Compound, Symmetry, Theory, Result
CrAlBi₂O₆, R3, r²SCAN+U, rms vibrational amplitude of bismuth along a single axis at T = 298 K 0.076 Å; rms vibrational amplitude of aluminum along a single axis at T = 298 K 0.064 Å; rms vibrational amplitude of chromium along a single axis at T = 298 K 0.058 Å; rms vibrational amplitude of oxygen along a single axis at T = 298 K 0.079 Å
MnZrP, Pnma, r2SCAN, lattice vibrational free energy at 50 K 45 meV/atom; lattice vibrational free energy at 100 K 43 meV/atom; lattice vibrational free energy at 200 K 32 meV/atom; lattice vibrational free energy at 298 K 12 meV/atom; lattice vibrational free energy at 600 K -93 meV/atom; lattice vibrational free energy at 1000 K -289 meV/atom